CaFe2O12Se4 (No. 1); r2SCAN+U; single-crystal elastic constant C44 35.2 GPa; single-crystal elastic constant C55 27.1 GPa; single-crystal elastic constant C66 34.5 GPa; single-crystal elastic constant C14 5.1 GPa; single-crystal elastic constant C15 1.4 GPa; single-crystal elastic constant C16 -6.1 GPa
CaPd4ZnSb2 (R-3m); r2SCAN; single-crystal elastic constant C11 155 GPa; single-crystal elastic constant C12 105 GPa; single-crystal elastic constant C13 58.1 GPa; single-crystal elastic constant C33 65.6 GPa; single-crystal elastic constant C44 15.8 GPa; single-crystal elastic constant C14 -1.2 GPa
S3Tm2 (No. 62); r2SCAN; single-crystal elastic constant C44 58.7 GPa; single-crystal elastic constant C55 49.2 GPa; single-crystal elastic constant C66 44.8 GPa
AgSc3 (No. 71); r2SCAN; single-crystal elastic constant C44 25.2 GPa; single-crystal elastic constant C55 45.7 GPa; single-crystal elastic constant C66 48.8 GPa
Ge2Se3SiY6 (No. 12); r2SCAN+rVV10; single-crystal elastic constant C11 163 GPa; single-crystal elastic constant C12 27.0 GPa; single-crystal elastic constant C13 27.7 GPa; single-crystal elastic constant C22 129 GPa; single-crystal elastic constant C23 60.2 GPa; single-crystal elastic constant C33 130 GPa
Fe4MoO15Sr5 (No. 12); r2SCAN+U; single-crystal elastic constant C44 63.0 GPa; single-crystal elastic constant C55 93.2 GPa; single-crystal elastic constant C66 95.9 GPa; single-crystal elastic constant C15 12.7 GPa; single-crystal elastic constant C25 -7.2 GPa; single-crystal elastic constant C35 -4.7 GPa
AgLa2O6Pd (No. 2); r2SCAN; single-crystal elastic constant C11 191 GPa; single-crystal elastic constant C12 126 GPa; single-crystal elastic constant C13 110 GPa; single-crystal elastic constant C22 198 GPa; single-crystal elastic constant C23 126 GPa; single-crystal elastic constant C33 244 GPa
B2InLi3O6 (No. 14); r2SCAN; single-crystal elastic constant C44 39.4 GPa; single-crystal elastic constant C55 46.9 GPa; single-crystal elastic constant C66 55.4 GPa; single-crystal elastic constant C15 -27.0 GPa; single-crystal elastic constant C25 -9.8 GPa; single-crystal elastic constant C35 -2.0 GPa
ordered AlSb0.25As0.75 (No. 215); r2SCAN+rVV10; single-crystal elastic constant C11 108 GPa; single-crystal elastic constant C12 52.5 GPa; single-crystal elastic constant C44 52.5 GPa
PdTi3Zn2 (No. 47); r2SCAN; single-crystal elastic constant C44 93.4 GPa; single-crystal elastic constant C55 33.4 GPa; single-crystal elastic constant C66 96.4 GPa
Cu4La3Zn2 (No. 12); r2SCAN; single-crystal elastic constant C44 14.4 GPa; single-crystal elastic constant C55 16.7 GPa; single-crystal elastic constant C66 12.5 GPa; single-crystal elastic constant C15 -9.4 GPa; single-crystal elastic constant C25 -12.0 GPa; single-crystal elastic constant C35 -8.8 GPa
sulvanite-type Cu3TaSe4 (P-43m); r2SCAN; single-crystal elastic constant C11 80.1 GPa; single-crystal elastic constant C12 16.5 GPa; single-crystal elastic constant C44 20.4 GPa
InO8Pd6 (No. 225); r2SCAN; single-crystal elastic constant C11 207 GPa; single-crystal elastic constant C12 139 GPa; single-crystal elastic constant C44 40.0 GPa
Cl5Cs2ORh (No. 63); r2SCAN+rVV10; single-crystal elastic constant C44 8.2 GPa; single-crystal elastic constant C55 14.0 GPa; single-crystal elastic constant C66 11.3 GPa
CaNi2B2 (C2/c); r2SCAN; single-crystal elastic constant C11 283 GPa; single-crystal elastic constant C12 90.9 GPa; single-crystal elastic constant C13 74.8 GPa; single-crystal elastic constant C22 170 GPa; single-crystal elastic constant C23 127 GPa; single-crystal elastic constant C33 276 GPa
CoFeRh6 (No. 123); r2SCAN; single-crystal elastic constant C11 344 GPa; single-crystal elastic constant C12 203 GPa; single-crystal elastic constant C13 199 GPa; single-crystal elastic constant C33 345 GPa; single-crystal elastic constant C44 167 GPa; single-crystal elastic constant C66 169 GPa
WCrB (Pnma); r2SCAN; single-crystal elastic constant C44 245 GPa; single-crystal elastic constant C55 165 GPa; single-crystal elastic constant C66 241 GPa
ordered Ga1.75Al0.25O3 (No. 2); r2SCAN; single-crystal elastic constant C45 -19.6 GPa; single-crystal elastic constant C46 1.5 GPa; single-crystal elastic constant C56 12.9 GPa
EuTl2 (P63/mmc); r2SCAN; single-crystal elastic constant C11 71.3 GPa; single-crystal elastic constant C12 37.5 GPa; single-crystal elastic constant C13 19.2 GPa; single-crystal elastic constant C33 52.1 GPa; single-crystal elastic constant C44 29.7 GPa
CoLaS3 (No. 62); r2SCAN; single-crystal elastic constant C11 137 GPa; single-crystal elastic constant C12 58.1 GPa; single-crystal elastic constant C13 83.6 GPa; single-crystal elastic constant C22 203 GPa; single-crystal elastic constant C23 58.3 GPa; single-crystal elastic constant C33 143 GPa
AgMnO7V2 (No. 5); r2SCAN+U; single-crystal elastic constant C11 140 GPa; single-crystal elastic constant C12 59.1 GPa; single-crystal elastic constant C13 78.9 GPa; single-crystal elastic constant C22 94.3 GPa; single-crystal elastic constant C23 85.5 GPa; single-crystal elastic constant C33 168 GPa
Au4Sn (No. 12); r2SCAN; single-crystal elastic constant C46 -6.4 GPa
AlMn2Pt9 (No. 123); r2SCAN; single-crystal elastic constant C11 320 GPa; single-crystal elastic constant C12 188 GPa; single-crystal elastic constant C13 190 GPa; single-crystal elastic constant C33 323 GPa; single-crystal elastic constant C44 108 GPa; single-crystal elastic constant C66 109 GPa
InN4TaZn2 (No. 31); r2SCAN; single-crystal elastic constant C11 258 GPa; single-crystal elastic constant C12 123 GPa; single-crystal elastic constant C13 112 GPa; single-crystal elastic constant C22 233 GPa; single-crystal elastic constant C23 104 GPa; single-crystal elastic constant C33 248 GPa
Hf3N6Sc2Y (No. 12); r2SCAN; single-crystal elastic constant C44 181 GPa; single-crystal elastic constant C55 180 GPa; single-crystal elastic constant C66 176 GPa; single-crystal elastic constant C15 -14.7 GPa; single-crystal elastic constant C25 13.7 GPa; single-crystal elastic constant C35 1.0 GPa
Ba3GeIn2Si (No. 44); r2SCAN; single-crystal elastic constant C11 82.9 GPa; single-crystal elastic constant C12 14.8 GPa; single-crystal elastic constant C13 18.5 GPa; single-crystal elastic constant C22 57.5 GPa; single-crystal elastic constant C23 21.7 GPa; single-crystal elastic constant C33 67.5 GPa
Ca6CuGa5 (No. 65); r2SCAN; single-crystal elastic constant C44 40.0 GPa; single-crystal elastic constant C55 42.2 GPa; single-crystal elastic constant C66 8.7 GPa
Hf3IrZn2 (No. 164); r2SCAN; single-crystal elastic constant C11 224 GPa; single-crystal elastic constant C12 134 GPa; single-crystal elastic constant C13 97.7 GPa; single-crystal elastic constant C33 266 GPa; single-crystal elastic constant C44 23.5 GPa; single-crystal elastic constant C14 21.0 GPa
rhodonite (MnO3Si) (No. 2); r2SCAN+U; single-crystal elastic constant C24 1.9 GPa; single-crystal elastic constant C25 -9.6 GPa; single-crystal elastic constant C26 2.5 GPa; single-crystal elastic constant C34 15.6 GPa; single-crystal elastic constant C35 11.6 GPa; single-crystal elastic constant C36 -0.4 GPa
C4H12Br4CuN2 (No. 15); r2SCAN+rVV10; single-crystal elastic constant C46 1.0 GPa
NbRh5Ti6 (No. 71); r2SCAN; single-crystal elastic constant C11 279 GPa; single-crystal elastic constant C12 156 GPa; single-crystal elastic constant C13 161 GPa; single-crystal elastic constant C22 264 GPa; single-crystal elastic constant C23 152 GPa; single-crystal elastic constant C33 285 GPa
usovite-type Ba2CaCuF14V2; r2SCAN+U; single-crystal elastic constant C44 29.7 GPa; single-crystal elastic constant C55 24.3 GPa; single-crystal elastic constant C66 32.6 GPa; single-crystal elastic constant C15 -1.8 GPa; single-crystal elastic constant C25 -3.4 GPa; single-crystal elastic constant C35 1.5 GPa